Calculated properties

Task: estimate the r²SCAN result for EuBi2O4Br [P4/mmm] (at 300 K).
Answer: median phonon mean free path for heat conduction 38 nm, median group velocity vg of the heat carriers 2.1 km/s and κ-weighted median phonon relaxation time 19 ps

Task: estimate the r2SCAN+rVV10 result for Ba₂SeTe [R-3m] (temp. 300 K).
Answer: median phonon mean free path for heat conduction 30 nm, median group velocity vg of the heat carriers 1.6 km/s and κ-weighted median phonon relaxation time 16 ps

Q: What does r²SCAN give for orthorhombic CaZrO3 [Pnma] (at 600 K)?
A: The median phonon mean free path for heat conduction is 11 nm, the median group velocity vg of the heat carriers is 3.7 km/s and the κ-weighted median phonon relaxation time is 2.5 ps.

Q: What does r2SCAN+rVV10 give for brannerite-type MgO₆V₂ [C2/m] (temp. 600 K)?
A: The median phonon mean free path for heat conduction is 4.0 nm, the median group velocity vg of the heat carriers is 3.4 km/s and the κ-weighted median phonon relaxation time is 1.1 ps.

Task: estimate the r²SCAN result for orthorhombic CuO₂Sr (temp. 600 K).
Answer: median phonon mean free path for heat conduction 13 nm, median group velocity vg of the heat carriers 3.2 km/s and κ-weighted median phonon relaxation time 4.0 ps

Q: What does r²SCAN give for Al₃Ru₂ [I4/mmm] (temp. 300 K)?
A: The median phonon mean free path for heat conduction is 51 nm, the median group velocity vg of the heat carriers is 3.8 km/s and the κ-weighted median phonon relaxation time is 11 ps.

Task: estimate the r²SCAN result for BeSe₂Zn [Pmn2₁] (temp. 600 K).
Answer: median phonon mean free path for heat conduction 67 nm, median group velocity vg of the heat carriers 2.5 km/s and κ-weighted median phonon relaxation time 24 ps

Q: What does r²SCAN give for Mg₂S₂SeZn [Cmc2₁] (temp. 300 K)?
A: The median phonon mean free path for heat conduction is 130 nm, the median group velocity vg of the heat carriers is 2.5 km/s and the κ-weighted median phonon relaxation time is 50 ps.

Task: estimate the r²SCAN result for Sr2Cu(BO3)2 [P21/c] (at 600 K).
Answer: median phonon mean free path for heat conduction 12 nm, median group velocity vg of the heat carriers 2.6 km/s and κ-weighted median phonon relaxation time 4.0 ps

Q: What does r²SCAN give for La2ZnTi2O8 [P-4m2] (at 600 K)?
A: The median phonon mean free path for heat conduction is 14 nm, the median group velocity vg of the heat carriers is 3.1 km/s and the κ-weighted median phonon relaxation time is 4.0 ps.

Task: estimate the r2SCAN+rVV10 result for ISbTe [C2/m] (temp. 600 K).
Answer: median phonon mean free path for heat conduction 5.3 nm, median group velocity vg of the heat carriers 1.3 km/s and κ-weighted median phonon relaxation time 4.2 ps

Task: estimate the r²SCAN result for Mg4ZrN4 [P-1] (at 600 K).
Answer: median phonon mean free path for heat conduction 23 nm, median group velocity vg of the heat carriers 4.5 km/s and κ-weighted median phonon relaxation time 3.9 ps

Task: estimate the r²SCAN result for Lu3(SeO3)4F [P63] (at 300 K).
Answer: median phonon mean free path for heat conduction 18 nm, median group velocity vg of the heat carriers 1.9 km/s and κ-weighted median phonon relaxation time 9.0 ps

Q: What does r2SCAN+rVV10 give for CuGaHg₂Te₄ [I-42m] (temp. 300 K)?
A: The median phonon mean free path for heat conduction is 13 nm, the median group velocity vg of the heat carriers is 1.5 km/s and the κ-weighted median phonon relaxation time is 12 ps.

Q: What does r²SCAN give for HfO₄Ti [P2/c] (temp. 600 K)?
A: The median phonon mean free path for heat conduction is 4.2 nm, the median group velocity vg of the heat carriers is 3.0 km/s and the κ-weighted median phonon relaxation time is 1.6 ps.

Q: What does r2SCAN+rVV10 give for Ba2ZnSnS5 [Cmc21] (at 300 K)?
A: The median phonon mean free path for heat conduction is 32 nm, the median group velocity vg of the heat carriers is 2.0 km/s and the κ-weighted median phonon relaxation time is 12 ps.

Task: estimate the r2SCAN+U result for Ba₃NiO₉Ta₂ [P-3m1] (temp. 600 K).
Answer: median phonon mean free path for heat conduction 11 nm, median group velocity vg of the heat carriers 2.7 km/s and κ-weighted median phonon relaxation time 4.3 ps

Task: estimate the r2SCAN+rVV10 result for AsGeS [Pnna] (temp. 300 K).
Answer: median phonon mean free path for heat conduction 70 nm, median group velocity vg of the heat carriers 2.1 km/s and κ-weighted median phonon relaxation time 33 ps

Task: estimate the r2SCAN+U result for O₄VZr [P2/c] (temp. 600 K).
Answer: median phonon mean free path for heat conduction 9.7 nm, median group velocity vg of the heat carriers 3.9 km/s and κ-weighted median phonon relaxation time 2.1 ps

Task: estimate the r²SCAN result for RbEu(SO4)2 [C2/c] (at 600 K).
Answer: median phonon mean free path for heat conduction 4.8 nm, median group velocity vg of the heat carriers 1.9 km/s and κ-weighted median phonon relaxation time 2.5 ps

Task: estimate the r²SCAN result for As₂CuO₂Y₂Zn [P-4m2] (temp. 600 K).
Answer: median phonon mean free path for heat conduction 2.9 nm, median group velocity vg of the heat carriers 2.6 km/s and κ-weighted median phonon relaxation time 1.4 ps

Q: What does r²SCAN give for C₂LaLiO₆ [C2/c] (temp. 300 K)?
A: The median phonon mean free path for heat conduction is 19 nm, the median group velocity vg of the heat carriers is 2.9 km/s and the κ-weighted median phonon relaxation time is 5.4 ps.

Q: What does r2SCAN+rVV10 give for Mg₄SSe₂Te [P-4m2] (temp. 300 K)?
A: The median phonon mean free path for heat conduction is 54 nm, the median group velocity vg of the heat carriers is 2.1 km/s and the κ-weighted median phonon relaxation time is 30 ps.

Task: estimate the r2SCAN+rVV10 result for Au₂BaGeS₂Se₂ [C2] (temp. 300 K).
Answer: median phonon mean free path for heat conduction 14 nm, median group velocity vg of the heat carriers 1.2 km/s and κ-weighted median phonon relaxation time 11 ps